Calculated properties

compound  system  theory  remark  result
Si vacancy near the interface of SiO2 on 4H-SiC(11-20)  2.2 Å into the 4H-SiC from interface 2, at a site bonded to 4 C  DFT-HSE06  one site in one model; the defect moves or rebonds away from this site  total spin moment in charge state +2 0.00 μ_B; shortest C-C distance across the vacancy in charge state +2 1.51 angstrom
N_Te substitution with a neighbouring V_Te on the far side of free-standing 1L 2H-MoTe₂  -  DFT-HSE06  such sites, shapes and spins missed their lab check  total magnetic moment (spin only) in charge state -1 2 μ_B; shortest N–Mo interatomic distance at charge -1 1.94 angstrom; Bader charge of the N atom in charge state -1 -1.34 e; shortest N–Mo interatomic distance at charge -2 1.92 angstrom; Bader charge of the N atom in charge state -2 -1.32 e
H-graphene system (single atom, defect-free sheet, no substrate)  at the transition state for passing through  rev-vdW-DF2 on r2SCAN+rVV10 geometries  the spin state depends on the k-mesh  net magnetic moment 0.00 μ_B
an O vacancy with added 2 H near the interface of amorphous HfO2 on amorphous InGaZnO4  2.4 Å into the amorphous InGaZnO4 from interface 1  DFT-HSE06  one site in one model  total spin moment in charge state +2 0.00 μ_B
an adatom of S on free-standing monolayer PdS2 (pentagonal)  -  DFT-HSE06  such sites, shapes and spins missed their lab check  total magnetic moment (spin only) in charge state 0 0.0 μ_B; total magnetic moment (spin only) in charge state -1 1 μ_B
near-interface O vacancy with 2 N substituted for 2 O beside it, for amorphous SiO₂ on amorphous InGaZnO₄  1.3 Å into the amorphous InGaZnO4 from interface 1  DFT-HSE06  one site in one model  total spin moment in charge state +2 0.00 μ_B
hydrogen interstitial near the interface between monoclinic HfO₂(001) and amorphous SiO₂  4.7 Å into the monoclinic HfO2 from interface 1, bonded to 1 O at charge +1, bonded to 3 Hf at charge -1  DFT-HSE06  one site in one model  total spin moment in charge state +1 0.00 μ_B; nearest-neighbor distance of the H atom, to O, charge state +1 0.963 angstrom; IAO atomic charge of H for the defect in charge state +1 0.37 e
interface-adjacent H interstitial at the coherent Al₀.₂₅Ga₀.₇₅N/GaN(0001) heterointerface  2.7 Å into the GaN from interface 1, the Ga face, (0001), of GaN against Al0.25Ga0.75N, bonded to 1 N at charge +1, bonded to 3 Ga at charge -1  DFT-HSE06  one site in one model  total spin moment in charge state -1 0.00 μ_B; nearest-neighbor distance of the H atom, to Ga, charge state -1 1.833 angstrom; IAO atomic charge of H for the defect in charge state -1 -0.25 e
interstitial O near the interface of amorphous Al2O3 on amorphous InGaZnO4  0.8 Å into the amorphous InGaZnO4 from interface 1, bonded to 1 O at charge +2, bonded to 1 Al + 1 Ga + 1 Zn at charge -2  DFT-HSE06  one site in one model  total spin moment in charge state +2 2 μ_B; d_min of the O atom (bond to O, q = +2) 1.191 angstrom; IAO atomic charge of O for the defect in charge state +2 0.06 e; maximum on-site spin moment from Hirshfeld partitioning, on O, charge state +2 0.96 μ_B
Si dangling bond (backed by two Si and one O) with added H near the interface of HfO2/SiO2 on Si(001) (model 2)  0.6 Å into the Si from interface 4, the lower (001) face of Si against SiO2  DFT-HSE06  one site in one model  total spin moment in charge state 0 0.00 μ_B
an O vacancy with added F near the interface of amorphous Al2O3 on amorphous SiO2  1.2 Å into the amorphous Al2O3 from interface 1  DFT-HSE06  one site in one model  total spin moment in charge state +1 0.00 μ_B; nearest-neighbor distance of the F atom, to Al, charge state +1 1.784 angstrom; IAO atomic charge of F for the defect in charge state +1 -0.48 e
hydrogen interstitial (H_i) in the vicinity of the bixbyite In₂O₃(001)–amorphous Al₂O₃ interface  7.3 Å into the bixbyite In2O3 from interface 1, bonded to 1 O at charge +1, bonded to 2 In at charge -1  DFT-HSE06  one site in one model  total spin moment in charge state 0 1 μ_B; IAO atomic charge of H for the defect in charge state 0 0.06 e; maximum on-site spin moment from Hirshfeld partitioning, on H, charge state 0 0.45 μ_B
interstitial H defect in the near-interface region of model 2 of the SiO₂/Si(001) stack  0.1 Å into the Si from interface 2, bonded to 2 Si at charge +1, bonded to 1 Si at charge -1  DFT-HSE06  one site in one model  total spin moment in charge state 0 1 μ_B; nearest-neighbor distance of the H atom, to Si, charge state 0 1.499 angstrom; IAO atomic charge of H for the defect in charge state 0 -0.17 e; maximum on-site spin moment from Hirshfeld partitioning, on Si, charge state 0 0.54 μ_B
lithium adatom on free-standing single-layer 1T-PtSe₂  -  DFT-HSE06  such sites, shapes and spins missed their lab check  total magnetic moment (spin only) in charge state +1 0.0 μ_B; shortest Li–Se interatomic distance at charge +1 2.59 angstrom; Li height above the top atomic layer in charge state +1 1.48 angstrom; Bader charge of the Li atom in charge state +1 0.91 e; total magnetic moment (spin only) in charge state 0 1 μ_B; shortest Li–Se interatomic distance at charge 0 2.51 angstrom
an O vacancy near the interface of SiO2 on the polar faces of GaN  2.7 Å into the amorphous SiO2 from interface 2, the N face, (000-1), of GaN against SiO2, at a site bonded to 2 Si  DFT-HSE06  one site in one model  total spin moment in charge state 0 0.00 μ_B; shortest Si-Si distance across the vacancy in charge state 0 2.39 angstrom
substitutional Br on the Se site in freestanding 2H-WSe₂ monolayer  -  DFT-HSE06  such sites, shapes and spins missed their lab check  total magnetic moment (spin only) in charge state -1 0.0 μ_B; shortest Br–W interatomic distance at charge -1 2.72 angstrom; Bader charge of the Br atom in charge state -1 -0.49 e
Ge on B's site in free-standing monolayer h-BN  -  DFT-HSE06  such sites, shapes and spins missed their lab check  total magnetic moment (spin only) in charge state -1 0.0 μ_B; shortest Ge–N interatomic distance at charge -1 1.92 angstrom; Bader charge of the Ge atom in charge state -1 1.14 e
O vacancy near the interface of Hf₀.₅Zr₀.₅O₂/SiO₂ on Si(001)  4.7 Å into the amorphous Hf0.5Zr0.5O2 from interface 3, the second interface of SiO2 with Hf0.5Zr0.5O2, at a site bonded to 2 Hf + 1 Zr  DFT-HSE06  one site in one model  total spin moment in charge state 0 0.00 μ_B; minimum Hf-Zr distance across the vacancy (q = 0) 3.57 angstrom
O vacancy in the near-interface region of amorphous HfO₂ on a single WSe₂ layer  2.0 Å into the amorphous HfO2 from interface 2, at a site bonded to 3 Hf  HSE06+D3(BJ)  one site in one model  total spin moment in charge state +1 1 μ_B; shortest Hf-Hf distance across the vacancy in charge state +1 3.47 angstrom; maximum on-site spin moment from Hirshfeld partitioning, on Hf, charge state +1 0.33 μ_B
V_N near the Al₂O₃/GaN(0001) interface  4.1 Å into the GaN from interface 1, the Ga face, (0001), of GaN against Al2O3, at a site bonded to 4 Ga  DFT-HSE06  one site in one model  total spin moment in charge state 0 1 μ_B; shortest Ga-Ga distance across the vacancy in charge state 0 2.92 angstrom; maximum on-site spin moment from Hirshfeld partitioning, on Ga, charge state 0 0.18 μ_B
interstitial sulfur atom inside an isolated WS₂ monolayer (2H polytype) with both in-plane lattice constants expanded by 4%  -  DFT-HSE06  the same atoms are lower as another defect; such sites, shapes and spins missed their lab check  total magnetic moment (spin only) in charge state +1 1 μ_B; total magnetic moment (spin only) in charge state 0 0.0 μ_B; total magnetic moment (spin only) in charge state -1 1 μ_B; total magnetic moment (spin only) in charge state -2 0.0 μ_B
•Al≡N3 center near the Si₃N₄ interface with polar Al₀.₂₅Ga₀.₇₅N surfaces  0.7 Å into the Al0.25Ga0.75N from interface 1, the metal face, (0001), of Al0.25Ga0.75N against Si3N4  DFT-HSE06  one site in one model  total spin moment in charge state 0 1 μ_B; nearest-neighbor distance of the Al atom, to N, charge state 0 1.916 angstrom; IAO atomic charge of Al for the defect in charge state 0 0.74 e; maximum on-site spin moment from Hirshfeld partitioning, on Al, charge state 0 0.45 μ_B
near-interface O vacancy with 2 N substituted for 2 O beside it, for amorphous HfO₂ on amorphous InGaZn₄O₇  0.6 Å into the amorphous InGaZn4O7 from interface 1  DFT-HSE06  one site in one model  total spin moment in charge state 0 0.00 μ_B
Re on Mo's site beside O on S's site in free-standing monolayer 2H-MoS2  -  DFT-HSE06  such sites, shapes and spins missed their lab check  total magnetic moment (spin only) in charge state +1 0.0 μ_B; shortest Re–O interatomic distance at charge +1 2.03 angstrom; Bader charge of the Re atom in charge state +1 1.21 e; shortest O–Re interatomic distance at charge +1 2.03 angstrom; Bader charge of the O atom in charge state +1 -1.06 e; total magnetic moment (spin only) in charge state 0 1 μ_B